Calculated properties

tetragonal MgLa₁₂Al₃ (P4/mmm), neutral La vacancy (V(La)) (site 4 of 5), supercell size: 32 atoms, reference: pure elements | HSE06 (remark: doubtful: it includes the strain energy of another functional's geometry) | formation enthalpy: 1.27 eV